- TaNb3Sb4 in Pmm2: PET-MAD-S 1.6 (machine-learned potential) lowest optical phonon frequency at Γ (imaginary shown as negative) 42.15 cm-1